Simulation summary

CH3CH2CH2C adsorbed on Si-terminated ZrSi2(021) (axes c < a < b) | RPBE//rev-vdW-DF2 (remark: the same calculation in rev-vdW-DF2 missed its lab check) | formation energy (against CH4(g) and H2(g)): 3.67 eV
organosilicate glass (SiCOH) with 25% of the bridging O atoms replaced by CH2 (Si32C16O48H32 supercell), reaction Si-C + H2O → Si-OH + H-C of one molecule with one Si-C bond, one representative site, d(Si–C) = 1.86 Å, attacked Si bound to 2 O + 2 C, leaving C to 2 H + 2 Si, ∠Si–C–X = 108°, 110°, 118° | PBE0-D3(BJ) on r²SCAN+rVV10 geometries (remark: the same calculation in r2SCAN+rVV10 missed its lab check on reaction energies; the glass is a bond-switching model) | reaction energy (from the free gas and the empty glass, negative if favourable): -0.23 eV
gaseous Ga(MeCp), name: (methylcyclopentadienyl)gallium | binary-encounter-Bethe (BEB) theory on Hartree-Fock orbitals with an ωB97M-V threshold (remark: not checked against measurements) | electron-impact ionization rate coefficient (Maxwellian electrons, kT = 2 eV): 1e-15 m³/s | electron-impact ionization rate coefficient (Maxwellian electrons, kT = 3 eV): 5.9e-15 m³/s | electron-impact ionization rate coefficient (Maxwellian electrons, kT = 5 eV): 3e-14 m³/s | electron-impact ionization rate coefficient (Maxwellian electrons, kT = 10 eV): 1.3e-13 m³/s
amorphous InGaZnO4 of low density (5.24 g/cm³), O atom (neighbours Ga at 1.89 Å (which has 4 O), In at 2.25 Å (5 O), In at 2.29 Å (5 O), In at 2.36 Å (5 O); 2.66 Å from the defect) at an O vacancy (charge +2; the missing O was bonded to 1 In, 1 Ga and 1 Zn; nearest metals In at 2.2 Å, Zn at 2.7 Å, Ga at 2.8 Å, Zn at 3.0 Å and Zn at 3.2 Å) | r2SCAN meta-GGA (remark: not checked against measurements; a learned potential made the glass; without the cell's charged background, about 0.2 eV higher per unit of positive charge; with the core hole its sign may differ) | initial-state O 1s binding-energy shift (relative to its element's mean in the defect-free film): 0.59 eV | initial-state O 1s binding-energy shift (relative to the same atom without the defect): 0.58 eV
gaseous Co(CO)(NO)(CNMe), name: carbonyl(methyl isocyanide)(nitrosyl)cobalt | B2GP-PLYP-D3(BJ)//ωB97X-D3(BJ) (remark: an electronic state is unsure) | vertical ionization energy: 7.55 eV
one Mn atom on a perfect, vacancy-free 1T-HfS2 ML sheet (freestanding) | RPBE on r²SCAN+rVV10 geometries (remark: not checked against measurements) | barrier to pass through the sheet from where it lands: 2.75 eV
diamond cubic Si, Mn_{i} center, charge 0, spin 3/2, about C3v symmetry, nucleus: Mn with 10 Si at 2.42 to 2.79 Å, part of the defect and with the most spin | PBEsol on HSE06 geometries | net spin on the atom (in its Voronoi cell): 2.728 electrons
CH2NH2 adsorbed on the Hf/N-terminated HfN(100) surface | RPBE//rev-vdW-DF2 (remark: the same calculation in rev-vdW-DF2 missed its lab check; the program warned about an electronic state) | formation energy (against CH4(g), NH3(g) and H2(g)): 0.85 eV
ZB GaAs, V_{As}–N_{As} center, in the lowest-energy configuration along its migration path | DD-r²SCAN (remark: a rival form or path lies close; the same calculation in r2SCAN missed its lab check) | lowest principal value of the elastic dipole (positive if it expands the crystal) (charge +1, Fermi level at the valence band top): -24.9 eV | middle principal value of the elastic dipole (positive if it expands the crystal) (charge +1, Fermi level at the valence band top): -14.9 eV | highest principal value of the elastic dipole (positive if it expands the crystal) (charge +1, Fermi level at the valence band top): -9.6 eV
non-crystalline In–Ga–Zn oxide with [In]:[Ga]:[Zn] = 1:3:2, Ga atom (bonded to 5 O at 1.86 to 2.09 Å), quenched sample no. 5, free of defects | HSE06 on r²SCAN geometries (remark: such values missed their lab check; a learned potential made the glass) | quadrupole coupling C_Q of ⁷¹Ga: 13.7 MHz
antipolar orthorhombic (Pbca) ZrO2 with Pb on 9.38% of the cation sites and compensating vacancies on 4.69% of the O sites, stress-free, one quasi-random Zr29Pb3O61 cell | DFT (PBEsol) (remark: not checked against measurements) | computed band gap (counting any defect levels): 2.76 eV
Pca2₁ HfO2, (101) thin film under +1% biaxial strain | r²SCAN+rVV10 | volume per cation site: 33.48 Å³ | mean polar displacement of the anions from their fluorite sites: 0.279 Å | mean in-plane stress (positive if tensile): 3.9 GPa
gas-phase reaction Si(NHMe)4 → Si(NHMe)3 + NHMe | CCSD(T)//PBE0-D3(BJ) (remark: not checked against measurements) | bond dissociation enthalpy at 298 K: 446.8 kJ/mol
the gas-phase dissociative ionization e⁻ + GaEt2 → GaEt⁺ + C2H5 + 2 e⁻ | B2GP-PLYP-D3(BJ)//ωB97X-D3(BJ) (remark: not checked against measurements) | thermochemical threshold energy at 0 K: 8.56 eV
gaseous SnMe3(O2CH), name: (formato)trimethyltin | ωB97M-V without VV10//ωB97X-D3(BJ) | dipole moment: 2.26 D
polar orthorhombic (Pca21) ZrO2 with Mg on 3.12% of the cation sites and compensating vacancies on 1.56% of the O sites, clamped to the polar phase's (111) plane at +3% biaxial strain, in its own lowest orientation, one quasi-random Zr31MgO63 cell | DFT (PBEsol) (remark: not checked against measurements; the best-oriented polar phase is strongly distorted) | shortest edge of the pseudocubic cell: 5.116 Å | middle edge of the pseudocubic cell: 5.123 Å | longest edge of the pseudocubic cell: 5.282 Å
gas-phase reaction Hf(OMe)4 → HfH(OMe)3 + HCHO | transition-state theory on ωB97M-V//PBE0-D3(BJ) (remark: not checked against measurements; the saddle lies below the separated products) | log10 of the high-pressure rate constant in s⁻¹ (200 °C): -11.1 | log10 of the high-pressure rate constant in s⁻¹ (300 °C): -6.6 | log10 of the high-pressure rate constant in s⁻¹ (400 °C): -3.4
PdSi in Pnma, off-center O_Pd | PBEsol + defect scattering theory (remark: not checked against measurements) | residual resistivity in the dilute limit (averaged over directions): 25.1 μΩ cm per at.%
wz-GaN with a cation-site Sc concentration of 45.8%, 0 GPa, Ga26Sc22N48 quasirandom supercell, single configuration | r²SCAN+rVV10 | mean Born effective charge of Ga (perpendicular to c): 2.75 e | mean Born effective charge of Ga (along c): 2.85 e | mean Born effective charge of Sc (perpendicular to c): 3.05 e | mean Born effective charge of Sc (along c): 3.29 e | mean Born effective charge of N (perpendicular to c): -2.89 e | mean Born effective charge of N (along c): -3.05 e
antipolar orthorhombic (Pbca) Hf0.5Zr0.5O2 with Gd on 6.25% of the cation sites, Sc on 6.25% of the cation sites and compensating vacancies on 3.12% of the O sites, stress-free, one quasi-random Hf14Zr14Gd2Sc2O62 cell | r²SCAN+rVV10 | effective coordination number of Sc: 6.3 | mean bond length of Sc: 2.139 Å | effective coordination number of O: 3.4 | mean bond length of O: 2.140 Å
amorphous SiO2 with 4.1 OH/nm², reaction O-H* + Ru(tmm)(CO)3 → O-Ru(CO)3(tmm·H)* (Ru(tmm)(CO)3 = tricarbonyl(trimethylenemethane)ruthenium) at a full inhibitor layer of trimethoxy(propyl)silane (bound by Si(nPr)(OMe)3 + H* → SiC5H13O2* + CH4O; 2.8 per nm²), less one molecule per cell,, surface cell area 1.45 nm² | ωB97M-V//r²SCAN+rVV10 (remark: not checked against measurements; an unconfirmed saddle; one patch of a glass that a learned potential made; the slab has a lower form) | transition-state energy (relative to the separated reactants): 0.78 eV | activation barrier (from the adsorbed state): 1.66 eV | shift of the transition-state energy by the inhibitor (inhibited less uninhibited surface, each at its best site): 0.65 eV
alpha-Al2O3, Cl_{O} center, charge state +1, free-carrier scattering neglected, defect concentration 1 × 10²⁰ cm⁻³, directionally averaged | PBEsol (partly with r²SCAN force constants) + T-matrix and Boltzmann transport (remark: the same calculation in r2SCAN missed its lab check on dopants that give free carriers; the defect's scattering is probably a little low) | reduction of the lattice thermal conductivity at 300 K: 14 % | added thermal resistivity at 300 K: 4.4 m K/kW
amorphous In2O3, O atom (bonded to 4 In; 3.06 Å from the defect) (the higher in shift of 2 such) at an O vacancy holding two H (charge 0; as two H on metals; the missing O was bonded to 4 In; nearest metals In at 2.1 Å, In at 2.4 Å, In at 2.7 Å, In at 2.8 Å and In at 3.5 Å) | r2SCAN meta-GGA (remark: not checked against measurements; a learned potential made the glass; includes a lasting rearrangement of the glass; with the core hole its sign may differ) | initial-state O 1s binding-energy shift (relative to its element's mean in the defect-free film): 0.81 eV | initial-state O 1s binding-energy shift (relative to the same atom without the defect): 0.16 eV
gaseous MgCp(OH) | PBE0-D3(BJ) | dipole moment: 1.39 D | HOMO energy: -7.00 eV | computed HOMO-LUMO gap: 6.36 eV | zero-point energy: 251.7 kJ/mol | standard entropy at 298 K: 359 J/(mol K) | harmonic wavenumber of the strongest infrared band: 815 cm-1
amorphous ternary oxide containing indium and gallium in a mole ratio of 1 to 5, O atom (bonded to 3 Ga; 3.28 Å from the defect) at interstitial H (charge -1; as H on metal; nearest metals Ga at 1.6 Å, In at 2.5 Å, Ga at 3.0 Å, Ga at 3.2 Å and Ga at 3.5 Å) | r2SCAN meta-GGA (remark: such values missed their lab check; a learned potential made the glass; usually not the lowest form at this charge) | quadrupole coupling C_Q of ¹⁷O: 4.81 MHz | field-gradient asymmetry η: 0.13
*CHCHC → *CHC + *CH on the Si-terminated (112) facet of tetragonal-phase MoSi2 | r²SCAN+rVV10//rev-vdW-DF2 (remark: not checked against measurements; the surface itself rearranges) | reaction energy (each species adsorbed separately): -0.06 eV
the reaction cyclo[CH(SiH)CHCHCHCH]* → cyclo[CH(Si)CHCHCHCH]* + H* on Si-terminated MnP-type RhSi(011) (axes b < a < c) | rev-vdW-DF2 (remark: this method missed its lab check) | activation barrier from the adsorbed reactant: 0.45 eV
beta-Si3N4 in P63/m, interstitial Ir, net spin 1 μB at charge -2 and 0 μB at charge -3, in a metastable form at charge -3 | HSE06 hybrid DFT (remark: one charge is never the lowest (negative U)) | transition level above valence band (-2/-3): 4.43 eV | transition level below conduction band (-2/-3): 1.34 eV
elementary step CHCHCHCHCH* → CHCHCCHCH* + H* on the Si-terminated (011) surface of PtSi (axes b < a < c) | harmonic transition-state theory on RPBE//rev-vdW-DF2 | log10 of the forward rate constant in s⁻¹ (200 °C): 3.7 | log10 of the forward rate constant in s⁻¹ (300 °C): 5.2 | log10 of the forward rate constant in s⁻¹ (400 °C): 6.3 | log10 of the backward rate constant in s⁻¹ (300 °C, per site at unit coverages): 4.3
AlRh in Pm-3m, self-supporting film (orientation (110), thickness 0.42 nm), 2-atomic-layer-thick film | r2SCAN meta-GGA | relaxed interlayer spacing (layers 1 and 2 from the top): 2.048 Å
Nb4N3 in I4/mmm, vacancy-mediated aluminum diffusion, substitutional on the Nb site, paired with V_Nb | PBEsol on r²SCAN geometries (remark: not checked against measurements; activation energies built on it missed their lab check) | migration barrier (within the (001) plane): 3.40 eV | upper bound on the migration barrier (in all three dimensions): 4.27 eV | top of the highest hop in which the guest moves (above the lowest guest-vacancy pair): 1.84 eV
lone Co adatom on a coherently strained 2 ML Co overlayer on Cu(100) | r²SCAN+rVV10 (remark: not checked against measurements; the added element's arrangement is assumed) | hopping diffusion barrier in the easiest direction: 0.763 eV | barrier for exchange with a surface atom: 1.294 eV